Computed values

Na3BiO4 [#13] / PBE0@PBE / computed energy gap between occupied and unoccupied states 3.327 eV